Calculated properties

NbGe2 in Fddd, #70 by PET-OMAD-S (machine-learned potential) → lowest optical-branch frequency at the BZ center (negative for an imaginary mode) 111.3 1/cm
ordered LaCuGe0.5Sn0.5 in P-6m2, #187 by r²SCAN (remark: doubtful) → unscreened plasma energy averaged over polarisation directions 2.063 eV, Drude plasma energy ħω_p along the c axis 0.882 eV, orientation-averaged ρλ product 57.04 10⁻¹⁶ Ω m², ρ0λ along c 179.7 10⁻¹⁶ Ω m²
Y2GeSi2 in Immm by HSE → theoretical bandgap energy 0.00 eV
Mg2HgPb in Fm-3m, #225 by BLYP → volume 24.8 Å³/atom
ordered CdIn0.5Al1.5O4 in R-3m, #166 by B3PW91 → theoretical minimum vertical band gap 4.026 eV
Cs2KNaOI2 in Immm, #71 by HSE → theoretical bandgap energy 2.77 eV
Be2Zn2Te3S in Pm by r²SCAN → static k value 10.1
KCdSbBrCl5 in P1 by SCAN+rVV10 (remark: doubtful) → reciprocal of the direction-averaged inverse hole effective mass 3.609 m0